RbAg2AsS4 (I222)
functional: r2SCAN+rVV10
average atomic basin volume of rubidium from Bader analysis: 24.8 Å3
average atomic basin volume of silver from Bader analysis: 22.2 Å3
average atomic basin volume of arsenic from Bader analysis: 14.2 Å3
average atomic basin volume of sulfur from Bader analysis: 27.2 Å3

Sc$_{12}$Ni$_5$Ga intermetallic (Immm, No. 71)
functional: DFT (r2SCAN)
bare plasma frequency ω$_{pl}$: 1.86 eV
√⟨v_F²⟩: 1.69 ×10⁵ m/s
interconnect figure of merit ρλ: 26.8 ×10⁻¹⁶ Ω m²
smallest intraband plasma frequency: 1.49 eV
Drude plasma energy (maximum over directions): 2.27 eV
ρ$_{0λ}$ along the best axis: 20.8 ×10⁻¹⁶ Ω m²

Bi$_2$Se$_2$IBr (P3m1, No. 156)
functional: r2SCAN+rVV10
convex hull distance ΔE$_{hull}$: 10 meV/atom
cohesive energy E$_c$: 2.79 eV atom⁻¹
volumetric mass density: 6.54 g cm⁻³
E$_{form}$ (SOC): -0.459 eV atom⁻¹

TiMnAl$_2$ intermetallic (Cmcm, No. 63)
functional: DFT (r2SCAN)
main component V$_{zz}$ of the EFG tensor at Ti: -2.86 ×10²¹ V/m²
quadrupole asymmetry parameter for titanium: 0.39
absolute value of eQV_zz/h at the titanium nucleus: 17.1 MHz
highest nuclear quadrupole resonance frequency of titanium: 3.60 MHz
main component V$_{zz}$ of the EFG tensor at Mn: 4.17 ×10²¹ V/m²
quadrupole asymmetry parameter for manganese: 0.86